Calculated properties

The etch step *Re + *Cl → ReCl(g) (the Re is an adatom, and takes Cl from the terrace) on Re(0001) with 1.0 Cl/nm² on the terrace (A = 1.05 nm² per surface cell) was studied in r²SCAN+rVV10 (remark: the open-shell product is less sure), where its ZPE correction to the reaction energy with products fully separated equals -0.04 eV.